| Compound | Symmetry | Case | Method | Result |
|---|---|---|---|---|
| InGd3O | Pm-3m | (221) surface | r²SCAN | surface energy 1.16 J/m² |
| Ga2PbTe4 | Cccm | - | r2SCAN+rVV10 | density 6.40 g/cm³; energy above competing phases 22 meV/atom; cohesive energy 3.14 eV/atom |
| gamma′-GaNi3 | - | - | r²SCAN | volume 11.1 Å³ per atom |
| SnAlV6 | Pm-3 | - | r²SCAN | bulk modulus 121 GPa |
| TiIn4O8 | C2/m | - | HSE | computed band gap 3.22 eV |
| Mo2Ba3O8 | C2 | - | r2SCAN+U | net magnetic moment 0.00 μB per atom |
| SnHgCu2Se2S2 | C2 | - | HSE | computed least direct gap 0.59 eV; computed band gap with spin-orbit coupling 0.56 eV; density 5.98 g/cm³; energy above competing phases 4 meV/atom |
| InAsS4 | I-4 | - | HSE | computed least direct gap 3.31 eV |
| PdCoZr4 | P4/mcc | - | r²SCAN | computed band gap 0.00 eV |
| spiroffite (Mn2Te3O8) | - | - | r²SCAN | density 5.06 g/cm³; energy above competing phases 25 meV/atom; cohesive energy 4.17 eV/atom |
| Fe4Bi2O9 | Pbam | - | r2SCAN+U | formation energy -1.59 eV per atom |
| ordered Mg0.25Hg0.5Cd0.25Te | I-42m | - | QSGW with the vertex | band gap by QSGW with the vertex 1.53 eV; least direct gap by QSGW with the vertex 1.53 eV |